Compound & Space group & System & measured & Functional & Remark & Result \\
\hline
In4AlAs2Sb3 & No. 160 & - & - & PBE & - & formation energy -0.16 eV atom⁻¹ \\
GaAs(110) & - & 6.1 Å film & electron affinity = 4.07 eV (single crystal, (110) face, photoelectric threshold minus gap) & HSE06@PBE & - & electron affinity χ 4.41 eV \\
PbSnO2 & No. 119 & 2D slab, 1 layer & - & r2SCAN+rVV10 & - & energy of cleavage 0.45 J m-2 \\
ordered Mg0.4Zn0.6O & No. 160 & - & - & PBE & - & formation energy -1.91 eV atom⁻¹ \\
LiMnAs & P4/nmm & neutral Mn vacancy, 24-atom cell & - & PBEsol & - & mean outward relaxation of the nearest neighbours around the defect -0.030 angstrom; displacement d_max of the most displaced host atom 0.124 angstrom \\
Zn4S3Se & P3m1 & neutral S vacancy (site 3 of 3), 32-atom cell & - & HSE06@PBE & - & calculated largest energy gap near the Fermi level 1.902 eV; calculated highest occupied to lowest unoccupied eigenvalue gap 1.902 eV \\
ordered Li2Se0.75S0.25 & No. 221 & - & - & PBE & - & me* 0.38 m₀ \\
Ba2MnO3 & No. 15 & Ga substituting for Mn, 1 in 4 & - & HSE06 & not the ground state & calculated highest occupied to lowest unoccupied eigenvalue gap 0.772 eV; net spin magnetisation per cell 14 Bohr magnetons; maximum local spin moment 3.888 Bohr magnetons \\
ordered Mg0.5Zn0.5O(010) & No. 8 & 6.5 Å film & - & HSE06@PBE & - & ionization potential 7.10 eV \\
orthorhombic Bi2Se3 & Pnma & (001) surface, 5.7 Å film & - & vdW-DF2 & doubtful: it includes the strain energy of another functional's geometry & surface energy γ 0.34 J m-2 \\
Ti2SiGe & C2/m & - & - & PBEsol & - & density of states N(E) averaged over approximately EF ± 0.2 eV 0.566 states/eV per atom \\
ordered Mg0.5Zn0.5Se & No. 186 & Sb substituting for Mg, 25% Sb & - & vdW-DF-C09 & doubtful & net spin magnetisation per cell 0.469 Bohr magnetons; maximum local spin moment 0.264 Bohr magnetons \\
Sc2YN3(110) & No. 139 & 4.6 Å film & - & PBEsol & - & electron affinity χ 2.69 eV \\
paratellurite (TeO2) & - & (001) surface plane, 5.6 Å film & - & MACE-MPA-0 (machine-learned potential) & - & surface energy γ 0.72 J m-2 \\
CdHgZnTe3(11-20) & No. 156 & 9.0 Å film & - & HSEsol & - & calculated energy band gap 1.88 eV \\
CuSiO3 & No. 51 & 2D slab, 2 layers & - & LDA & not the ground state; doubtful & vacuum work function 6.63 eV \\
NbMoSe4 & No. 59 & - & - & PBE+D3(BJ) & - & formation energy -0.76 eV atom⁻¹ \\
NaSrAs(10-10) & No. 189 & 13.5 Å film & - & PBE0@PBE & - & ionization potential 3.56 eV \\
ordered LiBr0.5Cl0.5 & No. 123 & - & - & PBEsol & - & me* 0.39 m₀ \\
Na2InGa3O6 & - & 2D slab & - & PW91 & doubtful & electron affinity χ 3.58 eV \\
ordered In0.5Al0.5N & No. 156 & neutral vacancy on the N sublattice (site 5 of 6), 36-atom cell & - & PBEsol & doubtful & net spin magnetisation per cell 0.124 Bohr magnetons; maximum local spin moment 0.006 Bohr magnetons \\
ordered SnSe0.5Te0.5(11-20) & No. 166 & 6.5 Å film & - & revTPSS & doubtful: it includes the strain energy of another functional's geometry & surface energy γ 0.46 J m-2 \\
TiTa(010) & No. 65 & 4.6 Å film & - & PBEsol & - & vacuum work function 4.12 eV \\
Cd3SeS2 & Cmc21 & (110) surface, 18.8 Å film & - & LDA & - & electron affinity χ 4.88 eV \\
MnFe2Co2(010) & No. 44 & 5.2 Å film & - & PBEsol & doubtful & mean nearest-neighbour (NN) spacing 2.417 angstrom; slab thickness between the outermost nuclei 3.892 angstrom; shortest interatomic distance d_min 2.384 angstrom \\
Li5Sn2 & No. 166 & - & - & PBEsol & - & density of states N(E) averaged over approximately EF ± 0.2 eV 0.167 states/eV per atom \\
SnBiSbSe4 & R3m & sheet, 2 layers & - & r2SCAN+rVV10 & - & calculated lowest direct band-gap energy E_dir 0.503 eV \\
SnSi5Ge6 & No. 6 & neutral Ge on the Si site (site 4 of 5), 24-atom cell, from the pure elements & - & PBEsol & doubtful: it includes the strain energy of another functional's geometry & defect formation enthalpy ΔHf -0.04 eV \\
Ge5C & No. 189 & As substituting for C, 16.7% As & - & PBE & - & a 6.687 angstrom; c-axis length 6.228 angstrom; ⟨dNN⟩ at the dopant site 2.015 angstrom; volume change per atom 4.478 % \\
PtNiAl2 & No. 4 & - & - & PBEsol & doubtful & density of states N(E) averaged over approximately EF ± 0.2 eV 0.221 states/eV per atom \\
GeC5Si2 & No. 8 & - & - & r2SCAN & - & a 9.864 angstrom; cell length b 2.990 angstrom; c-axis length 5.222 angstrom; mass density 4.128 g/cm3; mean nearest-neighbour (NN) spacing 1.745 angstrom; conventional unit cell angle β 99.39 ° \\
BiSbTe3 & - & 2D slab, under +0.8% of biaxial strain in its plane & - & PBEsol & - & a 4.315 angstrom; distance between the outermost atomic planes 7.362 angstrom \\